Simulation summary

With PBE+D3(BJ), we obtain for Cd6SeSTe4 (space group C222) a formation enthalpy of -0.38 eV/atom.

With GFN1-xTB (tight binding), we obtain for hafnium titanium oxide (HfTi3O8) (space group Cm) (remark: doubtful) a hole conductivity effective mass (directional harmonic mean) of 4.237 m0.

With DFT (r2SCAN), we obtain for marcasite ruthenium diphosphide a Debye temperature (elastic) of 668.8 K.

With DFT-PBEsol, we obtain for cadmium metastannate (space group R32) (-0.8% biaxial strain in the (11-20) plane) an E_strained − E_unstrained of 1.156 meV atom⁻¹ and an average in-plane stress (tensile positive) of -1.583 GPa.

Calculations on EuGe2-type calcium disilicide with PET-OMat-S (machine-learned potential) yield a min. optical phonon freq. at Γ (imag. as negative) of 183.1 cm-1.

Calculations on rhombohedral elemental antimony (+2% biaxial strain in the (0001) plane, other dimensions held) with SevenNet-0 (machine-learned potential) yield an E_strained − E_unstrained of 6.414 meV atom⁻¹ and an average in-plane stress (tensile positive) of 1.491 GPa.

Calculations on indium metal (space group P63/mmc) with optB88-vdW yield a N(E) within ~0.2 eV of EF of 0.409 states/eV per atom.

Calculations on InAl2NP2 (space group I-4m2) with PBE+D3 yield a cell volume per atom of 17.8 Å³/atom.

Calculations on AuAgIn intermetallic (space group R3m) with DFT-PBE yield a N(E) within ~0.2 eV of EF of 0.345 states/eV per atom.

Calculations on GeSi11 (space group Cm) with DFT-PBEsol yield a theoretical min. direct gap of 0.931 eV.

Calculations on lanthanum yttrium cobalt germanide (LaYCo2Ge4) (space group Immm) with DFT-PBE yield a cell volume per atom of 18.4 Å³/atom.

With DFT-PBEsol, we obtain for Fe3Pt2 intermetallic (space group P4/mmm) (spins alternating (110) planes) a cell volume per atom of 12.8 Å³/atom.